adsorbed CHNC on Sc–Si-terminated ScSi(010) (lattice constants ordered c < a < b) by optB88-vdW//rev-vdW-DF2 (remark: the same calculation in rev-vdW-DF2 missed its lab check; the program warned about an electronic state) => reaction energy to form it from the gases CH4, NH3 and H2 3.42 eV
adsorbed CH2CC on Ru(10-11) by r2SCAN+rVV10//rev-vdW-DF2 (remark: the same calculation in rev-vdW-DF2 missed its lab check) => formation energy relative to CH4(g) and H2(g) 2.65 eV